Within PBE, IrRu₃O₈ [P2/m] (+4.5% shear strain between [100] and [001]) is found to have a mean distance to the nearest neighbour of 1.955 Å, a shortest distance from Ir to its first shell of neighbours of 1.987 Å and a longest distance from Ir to its first shell of neighbours of 2.012 Å.

Within r2SCAN, a 2D sheet of ZrHf₂S₄Se₂ (+3.2% uniaxial strain along a shortest lattice vector, other dimensions held) is found to have a mean distance to the nearest neighbour of 2.572 Å, a height between the outermost atoms of 3.114 Å, a shortest distance from S to its first shell of neighbours of 2.532 Å and a longest distance from S to its first shell of neighbours of 2.593 Å.

Ga3AlO6 [R32] (on the lattice of In3AlO6) was studied in PBEsol, where its mean distance to the nearest neighbour equals 2.056 Å and its mean distance from the Ga site to its 6 nearest neighbours equals 2.149 Å.

Within PBEsol, CoPdOTe [R3m] (on the lattice of PdCoOSe) is found to have a mean distance to the nearest neighbour of 2.023 Å and a mean distance from the Te site to its 4 nearest neighbours of 2.439 Å.

Within PBE, Ni₂RuSi₆ [P3̄m1] (+4.5% shear strain between [11-20] and [1-100]) is found to have a mean distance to the nearest neighbour of 2.361 Å, a shortest distance from Si to its first shell of neighbours of 2.336 Å and a longest distance from Si to its first shell of neighbours of 2.984 Å.

GaInNSb [R3m] (+2.4% biaxial strain in the (0001) plane, other dimensions held) was studied in PBEsol, where its mean distance to the nearest neighbour equals 2.205 Å, its shortest distance from Sb to its first shell of neighbours equals 2.595 Å and its longest distance from Sb to its first shell of neighbours equals 2.890 Å.

Within PBE, Co7Cu3 [P3m1] (on the lattice of Co7Pd3) is found to have a mean distance to the nearest neighbour of 2.526 Å and a mean distance from the Cu site to its 12 nearest neighbours of 2.630 Å.

Within r2SCAN, a sheet of PdNb2Te6 is found to have a mean distance to the nearest neighbour of 2.722 Å, a height between the outermost atoms of 4.234 Å, a lattice constant a of 3.597 Å, a lattice constant b of 20.28 Å and a mean distance from the Te site to its 3 nearest neighbours of 2.802 Å.

Within PBEsol, SnAlAg [I4mm] (on the lattice of AgInSn) is found to have a mean distance to the nearest neighbour of 2.952 Å and a mean distance from the Al site to its 12 nearest neighbours of 3.125 Å.

Mn₃CdSe₄ [P3m1] (+2.4% biaxial strain in the (0001) plane, other dimensions held) was studied in PBE, where its mean distance to the nearest neighbour equals 2.608 Å, its shortest distance from Se to its first shell of neighbours equals 2.578 Å and its longest distance from Se to its first shell of neighbours equals 2.720 Å.

Within PBEsol, Co₅W [P2/m] (on the lattice of WMo5) is found to have a mean distance to the nearest neighbour of 2.643 Å and a mean distance from the Co site to its 8 nearest neighbours of 2.728 Å.

Bi₂PbAu₂ [Cmcm] (on the lattice of Au2PbSb2) was studied in PBE, where its mean distance to the nearest neighbour equals 2.750 Å and its mean distance from the Bi site to its 4 nearest neighbours equals 2.991 Å.

Within PBEsol, TiZr₂HfO₈ [I4̄] (+2% uniaxial strain along [110], other dimensions held) is found to have a mean distance to the nearest neighbour of 1.983 Å, a shortest distance from Hf to its first shell of neighbours of 2.050 Å and a longest distance from Hf to its first shell of neighbours of 2.063 Å.

beta-SrSi₂ [I4₁/amd] (+2.4% uniaxial strain along [001], other dimensions held) was studied in r2SCAN, where its mean distance to the nearest neighbour equals 2.644 Å, its shortest distance from Si to its first shell of neighbours equals 2.343 Å and its longest distance from Si to its first shell of neighbours equals 2.524 Å.

H2PbAlO2F3 [P-1] (+2.4% biaxial strain in the (001) plane, other dimensions held) was studied in PBE, where its mean distance to the nearest neighbour equals 1.515 Å, its shortest distance from O to its first shell of neighbours equals 0.981 Å and its longest distance from O to its first shell of neighbours equals 0.981 Å.

Al₂LaYO₆ [P3̄m1] (on the lattice of YLuAl2O6) was studied in PBE, where its mean distance to the nearest neighbour equals 1.919 Å and its mean distance from the La site to its 6 nearest neighbours equals 2.319 Å.

Within r2SCAN, beta-NaHSO₄ (+1.2% shear strain between [100] and [010]) is found to have a mean distance to the nearest neighbour of 1.449 Å, a shortest distance from H to its first shell of neighbours of 1.003 Å and a longest distance from H to its first shell of neighbours of 1.004 Å.

ordered Zr₀.₅Hf₀.₅O₂ [I4̄m2] (on the lattice of ZrTiO4) was studied in PBEsol, where its mean distance to the nearest neighbour equals 1.996 Å and its mean distance from the Hf site to its 6 nearest neighbours equals 2.016 Å.

Within PBE, InAlGa₂Sb₄ [Pmm2] (+4.5% uniaxial strain along [010], other dimensions held) is found to have a mean distance to the nearest neighbour of 2.755 Å, a shortest distance from Ga to its first shell of neighbours of 2.718 Å and a longest distance from Ga to its first shell of neighbours of 2.784 Å.

CuCo₇ [C2/m] (+1% uniaxial strain along [001], other dimensions held) was studied in PBEsol, where its mean distance to the nearest neighbour equals 2.447 Å, its shortest distance from Cu to its first shell of neighbours equals 2.475 Å and its longest distance from Cu to its first shell of neighbours equals 2.506 Å.

Within r2SCAN, Pt₂Co₃Si₁₀ [I4/mmm] (-1.5% biaxial strain in the (100) plane, other dimensions held) is found to have a mean distance to the nearest neighbour of 2.298 Å, a shortest distance from Co to its first shell of neighbours of 2.260 Å and a longest distance from Co to its first shell of neighbours of 2.309 Å.

ordered Sn₀.₅Si₀.₅C [P6̄m2] (on the lattice of GeSiC2) was studied in rev-vdW-DF2, where its mean distance to the nearest neighbour equals 1.829 Å and its mean distance from the Sn site to its 3 nearest neighbours equals 1.829 Å.

Within rVV10, NbMoS4 [P-6m2] (on the lattice of NbMoSe4) is found to have a mean distance to the nearest neighbour of 2.513 Å and a mean distance from the S site to its 3 nearest neighbours of 2.513 Å.

Al₃Ga₂InN₆ [Cm] (+2.25% shear strain between [010] and [100]) was studied in PBE, where its mean distance to the nearest neighbour equals 1.937 Å, its shortest distance from In to its first shell of neighbours equals 2.101 Å and its longest distance from In to its first shell of neighbours equals 2.151 Å.